When VMoNi8 (#83) (+1.6% uniaxial deformation along [100]) is calculated with PET-OMat-S (machine-learned potential), the strain energy is 1.476 meV atom⁻¹ and the longitudinal stress in uniaxial tension (+) or compression (−) is 2.644 GPa. We ran DFT (r2SCAN) on PtFeCo6 (#65) and found that its net magnetic moment μ is 1.83 Bohr magnetons per atom. We ran HISS+SOC on PtRhNiAl3 (P4mm) (-2.4% uniaxial strain along [110]) and found that its electronic density of states near the Fermi level (within about 0.2 eV) is 0.223 states/eV per atom, its strain energy is 4.703 meV atom⁻¹ and its longitudinal stress in uniaxial tension (+) or compression (−) is -4.414 GPa. We ran r2SCAN+rVV10 on C28H32CdO9 (#5) and found that its electron band mass is 3.16 m_e.